First-principles data

Compound & Space group & System & Method & Remark & Result \\
\hline
monoclinic zirconium oxide & - & Cu-for-Zr substitution (CuZr), charge 0, spin 1/2, about C1 symmetry, nucleus: Zr with 7 O at 2.08 to 2.18 Å, 2.08 Å from the atom with the most spin & HSE & - & local spin population from Voronoi analysis -0.019 electrons; PAW-sphere s spin population of the atom -0.003 electrons; PAW-sphere p spin population of the atom -0.001 electrons; d-projected spin magnetization within the atom's PAW sphere -0.015 electrons \\
InGaZnO4 & P2/m & Fe on Ga's site, Ga and Zn ordered in rows, charge +1, spin 2, about Cs symmetry, nucleus: Zn with 4 O at 1.97 to 2.00 Å, 3.33 Å from the atom with the most spin, mean of 2 alike & PBEsol on HSE06 geometries & - & local spin population from Voronoi analysis 0.014 electrons \\
4H-silicon carbide & - & Mn-for-Si substitution (MnSi), 4H polytype, charge +1, spin 1, on the hexagonal site of Si, about C3v symmetry, nucleus: C with 3 Si at 1.90 Å and 1 Mn at 1.92 Å, 1.92 Å from the atom with the most spin, mean of 4 alike & r2SCAN on HSE06 geometries & may be spin-contaminated & local spin population from Voronoi analysis -0.088 electrons \\
silicon (Si) & - & C-S pair (C_i–S_Si), charge +1, spin 1/2, about Cs symmetry, nucleus: Si with 4 Si at 2.34 to 2.36 Å, 3.37 Å from the atom with the most spin, mean of 2 alike & DD-PBE0 on HSE06 geometries & - & local spin population from Voronoi analysis 0.032 electrons \\
monoclinic HfO2 & P21/c & interstitial Au, charge 0, spin 1/2, about C1 symmetry, nucleus: Hf with 7 O at 2.03 to 2.29 Å, 4.39 Å from the atom with the most spin & r2SCAN on HSE06 geometries & this charge is never the stable one & local spin population from Voronoi analysis 0.013 electrons \\
hafnon (hafnium orthosilicate) & - & silicon–oxygen divacancy (VSi–VO), charge -1, spin 1/2, about C1 symmetry, nucleus: Hf with 8 O at 1.92 to 2.37 Å, 4.48 Å from the atom with the most spin & DD-PBE0 on HSE06 geometries & this charge is never the stable one & local spin population from Voronoi analysis 0.002 electrons \\
zinc-blende GeSi & - & interstitial Ge (Ge_i), an ordered alloy, charge +1, spin 1/2, about Cs symmetry, nucleus: Si with 4 Ge at 2.42 to 2.44 Å, 2.84 Å from the atom with the most spin & HSE & this charge is never the stable one & local spin population from Voronoi analysis 0.011 electrons; PAW-sphere s spin population of the atom 0.006 electrons; PAW-sphere p spin population of the atom -0.002 electrons; d-projected spin magnetization within the atom's PAW sphere 0.002 electrons \\
β-silicon nitride & - & O-O pair (O_i–O_N), charge 0, spin 1/2, on the N site with 3 Si at a mean 1.73 Å, about Cs symmetry, nucleus: Si with 1 O at 1.64 Å and 3 N at 1.71 to 1.73 Å, part of the defect, 1.64 Å from the atom with the most spin & r2SCAN on HSE06 geometries & - & local spin population from Voronoi analysis -0.010 electrons \\